Calculated properties

MoAl4 (space group Cm, #8) was studied in DFT-r2SCAN, where its mean atomic volume equals 15.8 Å³/atom. Within r2SCAN+rVV10, Ca3Cd4Sn4 (space group Immm, #71) is found to have a mean atomic volume of 26.2 Å³/atom. Nd2Ga2Te (space group R-3m, #166) was studied in DFT-r2SCAN, where its mean atomic volume equals 26.4 Å³/atom. BaSnS3 (space group Pnma, #62) was studied in DFT-r2SCAN, where its mean atomic volume equals 24.9 Å³/atom.